First-principles data

quartz (silicon dioxide) (No. 154), nitrogen in an interstitial position, charge -2, spin 1/2, about C1 symmetry, nucleus: O with 2 Si at 1.71 to 1.76 Å, part of the defect, 2.14 Å from the atom with the most spin | hybrid DFT (HSE06) (remark: this charge is never the stable one) | isotropic ¹⁷O hyperfine coupling a: -23.7 MHz | axial ¹⁷O hyperfine coupling b (A∥ = a + 2b): -45.0 MHz | quadrupole coupling eQVzz/h of ¹⁷O: 4.30 MHz | field-gradient asymmetry η: 0.15 | net spin on the atom (in its Voronoi cell): 0.254 electrons | net s spin on the atom (in its PAW sphere): 0.005 electrons
monoclinic hafnium dioxide, cobalt dopant on a hafnium site, charge +2, spin 3/2, about C1 symmetry, nucleus: O with 1 Co at 1.90 Å and 3 Hf at 2.17 to 2.29 Å, 1.9 Å from the atom with the most spin | DD-PBE0 on HSE06 geometries (remark: a lower, rearranged state exists; the ground state is unsure) | isotropic ¹⁷O hyperfine coupling a: 2.46 MHz | axial ¹⁷O hyperfine coupling b (A∥ = a + 2b): 3.24 MHz | quadrupole coupling eQVzz/h of ¹⁷O: -6.28 MHz | net spin on the atom (in its Voronoi cell): -0.067 electrons
sapphire (aluminium oxide), pair made of a magnesium dopant on an aluminum site and hydrogen in an interstitial position, charge -1, spin 1/2, about C3 symmetry, nucleus: O with 4 Al at 1.88 to 1.99 Å and 1 H at 2.03 Å, 2.03 Å from the atom with the most spin, mean of 3 alike | hybrid DFT (HSE06) (remark: this charge is never the stable one) | isotropic ¹⁷O hyperfine coupling a: -40.7 MHz | axial ¹⁷O hyperfine coupling b (A∥ = a + 2b): -9.97 MHz | quadrupole coupling eQVzz/h of ¹⁷O: 2.29 MHz | field-gradient asymmetry η: 0.46 | net spin on the atom (in its Voronoi cell): 0.054 electrons | net s spin on the atom (in its PAW sphere): 0.005 electrons